Crystal  Space group  Case  Method  Remark  Result
amorphous Ga-Zn oxide (Ga:Zn = 1:5)  -  O atom (neighbours Zn at 1.92 Å (which has 3 O), Zn at 1.94 Å (4 O), Zn at 1.97 Å (4 O), Zn at 2.04 Å (5 O); 2.49 Å from the defect) at interstitial H (charge 0; as H on metal; nearest metals Zn at 1.8 Å, Zn at 1.8 Å, Zn at 2.6 Å, Zn at 2.7 Å and Zn at 3.1 Å)  HSE06 on r2SCAN geometries  a learned potential made the glass; the structure isn't a minimum in HSE06; this form is never the stable one in HSE06  spin-up minus spin-down s-electron count in the atomic PAW sphere 0.003 electrons; p-projected spin density integrated over the atomic PAW sphere 0.154 electrons
nitrogen substituting for oxygen in amorphous indium gallium oxide with In:Ga = 3:1  -  O site, pre-defect bonds to In of 2.14/2.19/2.28 Å, E$_F$ = E$_C$, vs. ½N$_2$ and ½O$_2$  HISS  a learned potential made the glass; not checked against measurements, and a related check on crystals missed; a single hole may be bound too weakly; one site in one model  energy required to form the defect in charge state 0 4.82 eV
In2O3 (Ia-3) with Ti on 3.12% of the In sites (9.5×10²⁰ cm⁻³)  -  periodic array of neutral dopants, site beside 6 O, at the undoped r2SCAN lattice, site symmetry 2, no spin-orbit coupling  HSE06 on r2SCAN geometries  not checked against measurements; another form is close in energy, and other methods may prefer it  E$_F$ − E$_C$ (undoped host with the same number of electrons in jellium) 1.230 eV
NiSi  Pnma  random substitution of nickel by platinum, defect-to-lattice-site ratio 6.2:100, corresponding to 12% of the nickel positions  r2SCAN on PBEsol geometries  -  Fermi-level DOS per atom 0.27 states/(eV atom)
Br-covered W(110) (0.9 Br atoms per nm² on the terrace)  -  etch step *W + *Br → WBr(g) (the W is an adatom, and takes Br from the terrace), lateral cell area of 1.13 nm²  rev-vdW-DF2//r2SCAN+rVV10  not checked against measurements  ΔE$_{rxn}$ (to adsorbed products) 0.33 eV; reaction energy to the adsorbed product in its lowest form found 0.20 eV
glassy AlF$_3$  -  reaction AlI* + F* + HI(g) → AlI2* + HF(g) at a top Al atom (originally bonded to 5 F), lateral cell area of 1.39 nm²  HSE06-D3(BJ)//r2SCAN+rVV10  not checked against measurements; one site of one small amorphous model  reaction energy of the ligand's uptake 0.39 eV
the aqueous cleavage of the Si-O bond of Si(CH3)3-OSiH3 (a cluster model of a low-k organosilicate) by water (helped by F⁻)  -  3 further explicit waters, etchant at 1 mol/L, direct path with no adduct  ωB97M-V/SMD//B3LYP-D4  this method missed its lab check  relative electronic energy of the pre-reactive complex (separated reactants set to zero) -30.0 kJ/mol; electronic energy of the transition state relative to the separated reactants (Si-O forms, Si-O breaks and H transfer) 53.5 kJ/mol; relative electronic energy of the product complex (separated reactants set to zero) -24.1 kJ/mol
HfZrO4  Pc  vacancy of Zr, polar orthorhombic phase, Hf and Zr in alternate (001) planes, charge -1, spin 1/2, about C1 symmetry, nucleus: Hf with 7 O at 2.02 to 2.24 Å, 4.57 Å from the atom with the most spin  DFT-HSE06  the state is in doubt; the isotropic part lacks core polarization  ¹⁷⁷Hf Fermi contact hyperfine interaction 1.11 MHz; ¹⁷⁷Hf dipolar HFC A$_{dip}$ (A∥ = A$_{iso}$ + 2A_dip) 0.49 MHz
non-crystalline Al$_2$O$_3$ carrying 7.2 OH per nm² of surface  -  Si atom (in C2H6ClSi; bonded to 2 C and Cl, and to O of the surface) of reacted SiMe2Cl2 (split into C2H6ClSi (on O) and Cl (with no bond to the surface)), areal coverage of 0.90 per square nanometer  PBEsol ΔSCF on r2SCAN+rVV10 geometries  not checked against measurements; one small patch, and a learned potential made the glass; the surface is metastable, as it has a lower form; other products may be lower  core-level Si 2p3/2 binding-energy shift (relative to Si bonded to 2 C and 2 Cl in gaseous SiMe2Cl2) -0.93 eV
free pair of neutral niobium and cesium atoms  -  lowest-lying state found, taken as positive with the positive pole at Cs  scalar-relativistic r2SCAN  -  dipole moment function μ(R) at R = 0.8 Å 2.39 D; dipole moment function μ(R) at R = 0.9 Å 3.31 D; dipole moment function μ(R) at R = 1 Å 3.46 D; dipole moment function μ(R) at R = 1.1 Å 2.71 D; dipole moment function μ(R) at R = 1.2 Å 1.72 D; dipole moment function μ(R) at R = 1.3 Å 0.65 D
Sb/1H-WS$_2$ free-standing monolayer with two adjacent top-face S monovacancies (one Sb atom)  -  adsorption from the upper side, 79 sheet atoms per supercell  HSE06+rVV10 on r2SCAN+rVV10 geometries  -  absolute HOMO level on the vacuum scale, atom side -6.04 eV; energy of the lowest unoccupied state referenced to the atom-side vacuum level -5.35 eV
Si vacancy near the HfO$_2$/Si(001) interface  -  HfO$_2$/Si(001) interface 1 at the upper face of the Si, 3.1 Å deep in Si, site with Si coordination number 4  TASK  one site in one model; includes a wider rearrangement of the stack; the carrier is trapped on other atoms nearby; not converged with the cell's size; the same calculation in HSE06 missed its lab check  E(+2/+1) − E$_V$, with E$_V$ of Si 0.49 eV
the gas-phase oxidative addition Co(CO)2(NO) + CH4 → CoH(CH3)(CO)2(NO)  -  -  ωB97M-V//ωB97X-D3(BJ)  this method missed its lab check on transition metals' reaction enthalpies; spin-contaminated; a species has a lower, rearranged form; the path may end in a higher isomer of the product  ΔH$_r$(T = 298 K) 97.8 kJ/mol; Gibbs free energy change for the reaction at 100 °C and 1 bar 153.6 kJ/mol; Gibbs free energy change for the reaction at 200 °C and 1 bar 168.6 kJ/mol; Gibbs free energy change for the reaction at 300 °C and 1 bar 183.3 kJ/mol; Gibbs free energy change for the reaction at 400 °C and 1 bar 197.8 kJ/mol
CH$_3$CHCH(ads) → CH$_3$CCH(ads) + H(ads) on the Ir(111) surface  -  -  harmonic transition-state theory on optB88-vdW//rev-vdW-DF2  the same calculation in rev-vdW-DF2 missed its lab check on barriers  log10 of the forward rate constant in s⁻¹ at 200 °C 9.7; log10 of the forward rate constant in s⁻¹ at 300 °C 10.3; log10 of the forward rate constant in s⁻¹ at 400 °C 10.7; log10 of the site-normalized backward rate constant in s⁻¹ at unit coverages, 300 °C 5.5
solid Hf(C5H4SiMe3)(C7H7) (C5H4SiMe3 has SMILES C[Si](C)(C)c1cc[cH-]c1, C7H7 has SMILES C1=CC=C[CH-]C=C1)  -  molecular solid in P21/c, primitive cell of 4 formula units, assumed to pack like the corresponding zirconium compound  rev-vdW-DF2  this method missed its lab check on differences between like compounds  ΔZPE of sublimation -3.9 kJ/mol
aq. reaction producing CH$_4$ + SiF(OSiH$_3$)$_3$ from Si(CH$_3$)(OSiH$_3$)$_3$ + HF  -  1 M in pure H2O, no dissociation, no explicit solvent waters  ωB97M-V/SMD//B3LYP-D4  checked against only a few measurements; the continuum hydrates HF too weakly  change in Gibbs energy on reaction at 25 °C -127.2 kJ/mol; electronic reaction energy -124.4 kJ/mol